DFT results

InTaO3F2 [Pmma] was studied in HSE06, where its computed least direct gap equals 3.63 eV, its computed band gap with spin-orbit coupling equals 3.63 eV, its density equals 6.60 g/cm³ and its energy above competing phases equals 142 meV/atom. scandium osmium telluride (Sc$_{13}$Os$_3$Te$_8$) [P-4n2, no. 118] was studied in r2SCAN+rVV10, where its energy of formation equals -1.09 eV/atom. Within r2SCAN, CdGaSbTe [R3m, no. 160] is found to have a density of 5.62 g/cm³ and an energy above competing phases of 43 meV/atom. (S$_{12}$)(CO$_2$) [R-3m, no. 166] was studied in HSE06+D3, where its computed least direct gap equals 3.58 eV. Within HSE06, KNaEuNbO$_5$ [P4/nmm, no. 129] is found to have a computed band gap of 3.50 eV. Within r2SCAN+U with independent particles and r2SCAN+U's gap, at long wavelengths, dititanium trioxide [Immm, no. 71] (gap: own, wavelength: 390, thickness: 30) is found to have a long-wave refractive index by independent particles of 2.31 and a long-wave birefringence by independent particles of 0.063. ordered Sn$_{0.2}$Si$_{0.8}$ [Cmcm, no. 63] (temperature: 300) was studied in HSE06, where its mean lattice thermal conductivity with one isotope of each element at 300 K by the Boltzmann equation in HSE06 equals 25.58 W/(m K), its share of the heat-carrying phonons' scattering that is by four-phonon collisions at 300 K by the Boltzmann equation in HSE06 equals 6.7 % and its free path beyond which half of the heat is carried at 300 K by the Boltzmann equation in HSE06 equals 152.8 nm. The (20-3) surface of In2Ga3O7 [C2/m] was studied in r2SCAN, where its surface energy equals 0.92 J/m2. Within r2SCAN+rVV10, Mg2BeTeSe2 [P3m1] is found to have an energy of formation of -1.10 eV/atom. ScGa2O4 [C2/m] was studied in HSE06, where its net moment equals 0.00 μB/atom. Within r2SCAN, SrTa3O8 [Amm2] is found to have a density of 7.91 g/cm³, an energy above competing phases of 79 meV/atom, a cohesive energy of 7.15 eV/atom and a states at Fermi level of 0.09 per eV per atom. The (110) surface plane of cesium lead germanide (Cs$_2$PbGe) [I4$_1$cd, no. 110] was studied in r2SCAN, where its surface energy equals 0.22 J/m2.